compound & space group & system & theory & remark & result \\
\hline
LaCrS$_3$ & R-3, rhombohedral & - & GGA-PBEsol & - & V/N 19.2 Å3/atom \\
ordered Cd$_{0.25}$Hg$_{0.25}$Zn$_{0.5}$Te & Cm, monoclinic & - & optB86b-vdW & doubtful: the gap is so narrow that the bands may be inverted & average electron effective mass 0.03 m₀ \\
MnPtCu$_2$ & P4/mmm, tetragonal & at 10 GPa & GGA-PBEsol & - & volume change -4.771 % \\
ordered Hf$_{0.5}$Ti$_{0.5}$TaO$_4$ & P2/m, monoclinic & - & GGA-PBEsol & doubtful & V/N 11.6 Å3/atom \\
SnHg2ZnTe4 & R3m & - & PET-MAD-S 1.6 (machine-learned potential) & - & V/N 36.0 Å3/atom \\
TaNO & C2/m, monoclinic & - & GGA-PBEsol & doubtful & hole effective mass (harmonic mean over directions) 1.058 m₀ \\
Co3Rh3Pt2 & Pmm2 & on the lattice of Fe3Co3Pt2 & SOGGA & - & net magnetization 0.93 Bohr magnetons per atom \\
HAlTeO5 & C2/c & - & HSE & - & formation energy per atom -1.54 eV per atom \\